DFT results

bare W(110) surface, reaction MoCl5 → MoCl4* + Cl* at a full inhibitor layer of acetic acid (bound by AcOH → C2H3O2* + ½ H2; 7.4 per nm²), 1.48 nm² surface unit cell / rev-vdW-DF2//r²SCAN+rVV10 (remark: not checked against measurements; from a constrained structure, not a true saddle; the inhibitors move aside, over an unknown barrier) / transition-state energy (relative to the separated reactants): 2.79 eV / shift of the transition-state energy by the inhibitor (inhibited less uninhibited surface, each at its best site): 8.92 eV
reaction SiF* → F* + Si* on Si/Ti-terminated Ti5Si3(0001) / r²SCAN+rVV10//rev-vdW-DF2 (remark: the same calculation in rev-vdW-DF2 missed its lab check; run without spin, with rev-vdW-DF2's change with spin added; the program warned about an electronic state) / activation barrier from the adsorbed reactant: 0.27 eV
dissociative ionization of gaseous ScCl$_{2}$Br into ScCl$_{2}$ + Br⁺ + 2 e⁻ by electron impact / CCSD(T)//ωB97X-D3(BJ) (remark: not checked against measurements) / thermochemical threshold energy at 0 K: 16.45 eV
otherwise hydrogen-terminated Si(001) 2x1 surface with rebonded SB-type steps, reaction Si2H6(g) → Si2H5* + H* (dissociative adsorption) at the two atoms of the upper terrace's last dimer (bare Si and bare Si), surface cell area 4.73 nm² / HSE06-D3(BJ)//r²SCAN+rVV10 (remark: r2SCAN+rVV10 missed its lab check on barriers; a bare dimer is flat rather than buckled in some state) / activation barrier (from the adsorbed state): 0.14 eV / transition-state energy (relative to the separated reactants): -0.41 eV / reverse barrier: 2.13 eV / overall barrier (largest rise from any state to a later one): 0.14 eV
InGaZnO$_{4}$ with an amorphous structure, O atom (bonded to 1 In, 2 Ga and 1 Zn; 3.01 Å from the defect) at an O vacancy holding two H (charge 0; as two H on metals; the missing O was bonded to 1 In and 2 Ga; nearest metals Ga at 2.0 Å, Ga at 2.0 Å, In at 2.4 Å, Zn at 2.9 Å and Zn at 3.0 Å) / r2SCAN meta-GGA (remark: such values missed their lab check; a learned potential made the glass) / quadrupole coupling C_Q of ¹⁷O: 3.79 MHz / field-gradient asymmetry η: 0.77
interstitial O near the a-Al$_{2}$O$_{3}$/a-InGaZn$_{4}$O$_{7}$ interface, 7.0 Å into the amorphous InGaZn4O7 from interface 2, bonded to 1 In + 3 Zn at charge +2, bonded to 1 Ga + 2 In + 1 Zn at charge -2, Fermi level at the VBM of amorphous InGaZn4O7, against O2 molecules / r2SCAN meta-GGA (remark: one site in one model; the defect moves or rebonds away from this site; not converged with the cell's size; not checked against measurements) / formation energy (charge -2): 1.64 eV
two-atom system of uncharged Se and Pb in free space, energetically most favorable electronic state identified / scalar-relativistic r²SCAN / energy of the next electron configuration found above the lowest (0.9 Å apart): 0.93 eV
Si substituting for Al at the Σ7 (321)[-111] symmetric tilt grain boundary in CsCl-type RuAl, substituting for Al 2.9 Å from the boundary plane, one solute atom per 1.00 nm² / r2SCAN meta-GGA (remark: not checked against measurements) / segregation energy from a substitutional site in bulk RuAl (negative if bound): 0.12 eV
bare Ru(0001), reaction RuO4 → RuO3* + O* at a full inhibitor layer of butylphosphonic acid (bound by BuPO3H2 → PC4H10O3* + ½ H2; 5.7 per nm²), less one molecule per cell,, 1.57 nm² cell, gas at 10 Pa / transition-state theory on rev-vdW-DF2//r²SCAN+rVV10 (remark: not checked against measurements; from a constrained structure, not a true saddle; other bonds change too; the rate leaves out the wait in a deeper state, so may be far too fast; the reference layer relaxed to a lower form; the top may be a constrained point on the way into the layer; with estimated vibrations) / log10 of the reverse rate constant in s⁻¹ (250 °C): -14.4 / log10 of the reaction probability per collision (250 °C): 0.0
hydroxylated monoclinic ZrO$_{2}$(-111) surface (4.5 bridging OH/nm²), Si atom (in C4H12NSi; bonded to 2 H and N, and to O of the surface) of the adsorbed product of the step O-H* + SiH2(NEt2)2 → O-SiH2(NEt2)* + HNEt2, θ = 0.75 nm⁻² / r²SCAN ΔSCF on r²SCAN+rVV10 geometries (remark: not checked against measurements; the product may have lower forms) / core-level Si 2p3/2 binding-energy shift (relative to Si bonded to 2 H and 2 N in gaseous SiH2(NEt2)2): -0.01 eV / initial-state part of the Si 2p3/2 shift (relative to Si bonded to 2 H and 2 N in gaseous SiH2(NEt2)2): 1.04 eV / final-state (screening) part of the Si 2p3/2 shift (relative to Si bonded to 2 H and 2 N in gaseous SiH2(NEt2)2): -1.05 eV
gaseous SeMeCl, name: chloro(methyl)selenium / ωB97X-D3(BJ) / zero-point energy: 1.056 eV / lowest harmonic wavenumber: 172 cm-1 / highest harmonic wavenumber: 3200 cm-1
gas-phase reaction TiCl4 + cyclo[CH2SiH2CH2SiH2] → Ti(CH2SiH2CH2SiH2Cl)Cl3, second reactant: a molecular model of a carbosilane ring of two Si; surface modeled: a low-k organosilicate / r²SCAN-D4//ωB97X-D3(BJ) (remark: not checked against measurements) / reaction enthalpy at 298 K: -33.6 kJ/mol